Simulation summary

hydroxylated monoclinic HfO2(-111), with 2.3 terminal OH, 2.3 bridging OH and 2.3 H2O per nm², N atom (bonded to 2 C, and to Hf of the surface) of intact adsorbed pyridine, coverage 0.76 per nm² by HSE06 ΔSCF on r2SCAN+rVV10 geometries (remark: its lab check passed, but had no case like this) -> core-level N 1s binding energy (from the vacuum level of the adsorbate-free surface, calibrated to one measured line) 404.98 eV
(100)-oriented Si0.5Ge0.5 in the 2×1 dimer reconstruction with one chemisorbed Cl at every dimer atom, N atom (bonded to 3 H, and to Si of the surface; donating 2 H bonds to Cl) of intact adsorbed NH3, areal coverage of 0.82 per square nanometer by PBEsol ΔSCF on r2SCAN+rVV10 geometries (remark: one random arrangement of the alloy) -> core-level N 1s binding energy (from the vacuum level of the adsorbate-free surface, calibrated to one measured line) 405.45 eV
bare Ni(111), N atom (in NH2; bonded to 2 H, and to 2 Ni of the surface) of the adsorbed product of the step NH3 → NH2* + H* (NH3 dissociates at a bond to H), coverage 1.20 per nm² by PBEsol ΔSCF on r2SCAN+rVV10 geometries (remark: the product may have lower forms) -> core-level N 1s binding energy (from the Fermi level, calibrated to one measured line) 397.87 eV
bare (10-10) β-Si3N4, surface N atom (bonded to 2 Si, and to C of the adsorbate; level with the adsorbate-free surface's top heavy atom; one of 2 alike) beside intact adsorbed CO, areal coverage of 0.76 per square nanometer by PBEsol ΔSCF on r2SCAN+rVV10 geometries (remark: its lab check passed, but had no case like this; a bond of the surface opens) -> core-level N 1s binding energy (from the vacuum level of the adsorbate-free surface, calibrated to one measured line) 403.86 eV, core-level N 1s binding-energy shift (relative to the substrate's own line) 0.20 eV
hydroxylated α-cristobalite SiO2(101) (single silanols, 4.9 OH/nm²), N atom (in a molecule with no bond to the surface; bonded to 3 C and Al) of intact adsorbed AlH3(NMe3), areal coverage of 0.61 per square nanometer by HSE06 ΔSCF on r2SCAN+rVV10 geometries (remark: its lab check passed, but had no case like this) -> core-level N 1s binding energy (from the vacuum level of the adsorbate-free surface, calibrated to one measured line) 406.81 eV
(111) surface of TiN with a full NH overlayer where the next nitrogen layer would lie, surface N atom (bonded to 3 Ti, and to Si of the adsorbate; 0.1 Å above the adsorbate-free surface's top heavy atom) beside the adsorbed product of the step N-H* + SiH(NMe2)3 → N-SiH(NMe2)2* + HNMe2, areal coverage of 1.08 per square nanometer by RPBE ΔSCF on r2SCAN+rVV10 geometries (remark: its lab check passed, but had no case like this; an idealized termination; the product may have lower forms) -> core-level N 1s binding energy (from the Fermi level, calibrated to one measured line) 396.41 eV, core-level N 1s binding-energy shift (relative to the substrate's own line) -0.81 eV
surface-hydroxylated anatase TiO2(001) (4.7 OH_t/nm²), N atom (in C6H16N, which has no bond to the surface; bonded to H and 3 C; donating an H bond to O) of reacted NEt3 (turned into C6H16N (with H from the slab, with no bond to the surface)), areal coverage of 0.78 per square nanometer by HSE06 ΔSCF on r2SCAN+rVV10 geometries (remark: the real surface's full reconstruction is left out; other products may be lower) -> core-level N 1s binding energy (from the vacuum level of the adsorbate-free surface, calibrated to one measured line) 407.37 eV
clean Co(0001), N atom (bonded to H, C and N) of intact adsorbed benzotriazole, areal coverage of 1.19 per square nanometer by r2SCAN ΔSCF on r2SCAN+rVV10 geometries (remark: its lab check passed, but had no case like this) -> core-level N 1s binding energy (from the Fermi level, calibrated to one measured line) 400.42 eV
pristine p(2×2)-reconstructed Ge(100) with buckled dimers, N atom (in C2H6N; bonded to 2 C, and to Ge of the surface) of reacted Sn(NMe2)4 (split into C6H18N3Sn (on Ge) and C2H6N (on Ge)), areal coverage of 0.78 per square nanometer by PBEsol ΔSCF on r2SCAN+rVV10 geometries (remark: its lab check passed, but had no case like this; other products may be lower) -> core-level N 1s binding energy (from the vacuum level of the adsorbate-free surface, calibrated to one measured line) 402.77 eV
Si(100)(2×1) with 0.5 ML OH and 0.5 ML H paired on each dimer, with OH confined to one side of the row, N atom (in a molecule with no bond to the surface; bonded to H and 2 Si; accepting an H bond from O, donating an H bond to O) of intact adsorbed SiMe3(NHSiMe3), areal coverage of 0.85 per square nanometer by r2SCAN ΔSCF on r2SCAN+rVV10 geometries (remark: its lab check passed, but had no case like this; the surface is metastable, as it has a lower form) -> core-level N 1s binding energy (from the vacuum level of the adsorbate-free surface, calibrated to one measured line) 402.37 eV
uncovered (111) face of CoSi2 with a terminal silicon–cobalt–silicon trilayer, N atom (bonded to 2 N, and to Co of the surface) of intact adsorbed benzotriazole, areal coverage of 0.91 per square nanometer by RPBE ΔSCF on r2SCAN+rVV10 geometries (remark: its lab check passed, but had no case like this) -> core-level N 1s binding energy (from the Fermi level, calibrated to one measured line) 400.49 eV
monoclinic ZrO2(010) between TiN(001) electrodes with 5.5 more O per nm², N atom (bonded to 1 C at 1.32 Å and 5 Ti at 2.26 to 2.46 Å; bonded to the added C; in the electrode's outer plane) at interstitial C (1.3 Å outside the electrode's outer plane) in a stack by r2SCAN ΔSCF (remark: atoms' shifts narrowly missed their lab check; one small model of the interface) -> core-level N 1s binding energy (from the Fermi level, calibrated to one measured line) 397.99 eV, core-level N 1s binding-energy shift (relative to the mean line inside the electrode without the defect) 0.81 eV
nitrided SiO2 on the (0001) and (000-1) faces of 4H-SiC, N atom (bonded to 1 H at 1.03 Å and 3 Si at 1.86 to 1.96 Å; bonded to the added H; 1.2 Å into the amorphous SiO2 from the interface at the Si face (0001) of 4H-SiC) at interstitial H (charge +1; 1.4 Å into the amorphous SiO2 from the interface at the Si face (0001) of 4H-SiC) in a stack by PBEsol ΔSCF on HSE06 geometries (remark: atoms' shifts narrowly missed their lab check; one small model of the interface) -> core-level N 1s binding energy (from the valence band maximum of 4H-SiC, calibrated to one measured line) 399.35 eV
(10-10)-oriented AlN whose outermost Al atoms each carry one OH and whose outermost N atoms each carry one H, N atom (bonded to 2 C and Hf; one of 4 alike) of intact adsorbed Hf(NMe2)4, areal coverage of 1.08 per square nanometer by HSE06 ΔSCF on r2SCAN+rVV10 geometries (remark: its lab check passed, but had no case like this; the surface is metastable, as it has a lower form; at best metastable, as a reacted form is lower) -> core-level N 1s binding energy (from the vacuum level of the adsorbate-free surface, calibrated to one measured line) 401.93 eV, core-level N 1s binding-energy shift (relative to the substrate's own line) 0.04 eV
clean Ta(110), N atom (bonded to 5 Ta of the surface) of reacted NF3 (split into N (on Ta) and 3 × F (on Ta)), areal coverage of 0.81 per square nanometer by RPBE ΔSCF on r2SCAN+rVV10 geometries (remark: its lab check passed, but had no case like this; other products may be lower) -> core-level N 1s binding energy (from the Fermi level, calibrated to one measured line) 397.39 eV
hydroxylated β-Ga2O3(010), with 5.8 terminal OH and 5.8 bridging OH per nm², N atom (in C8H26HfN4; bonded to H, 2 C and Hf; donating an H bond to O; one of 2 alike) of reacted Hf(NMe2)4 (turned into C8H26HfN4 (with H2 from the slab, on O)), coverage 0.73 per nm² by PBEsol ΔSCF on r2SCAN+rVV10 geometries (remark: its lab check passed, but had no case like this; other products may be lower) -> core-level N 1s binding energy (from the vacuum level of the adsorbate-free surface, calibrated to one measured line) 404.67 eV